Task: estimate the r²SCAN result for hexagonal Ra2FeMoO6 in P6_3mc (remark: the magnetic order is undecided).
Answer: maximum on-site magnetic moment 3.60 Bohr magnetons, saturation magnetic polarisation Js 0.33 T and energy gain of the FM state over the most stable alternative spin configuration 1 meV per magnetic atom

Q: What does r²SCAN give for cubic Li2ZnSn in F-43m?
A: The formation energy from the elements is -0.36 eV atom⁻¹.